Calculations on Sc₂CoNi (#225) with r2SCAN yield a reflectivity at 450 nm of 39 %, a reflectivity at 550 nm of 42 %, a reflectivity at 633 nm of 47 % and a reflectivity at 650 nm of 49 %. Calculations on LaAg₂GaAl (#129) with r2SCAN yield a reflectivity at 450 nm of 50 %, a reflectivity at 550 nm of 57 %, a reflectivity at 633 nm of 60 % and a reflectivity at 650 nm of 62 %. Calculations on CoNiCu2 (R3m) with r2SCAN yield a reflectivity at 450 nm of 61 %, a reflectivity at 550 nm of 65 %, a reflectivity at 633 nm of 70 % and a reflectivity at 650 nm of 70 %. With r2SCAN, we obtain for Rh₈In (#139) a reflectivity at 450 nm of 72 %, a reflectivity at 550 nm of 74 %, a reflectivity at 633 nm of 75 % and a reflectivity at 650 nm of 76 %.